Simulation summary

BaSr3 [Fm-3m] | PBE+D3 (remark: doubtful: it includes the strain energy of another functional's geometry) | energy of mixing from Ba and Sr in the Im-3m structure: 6.903 meV/atom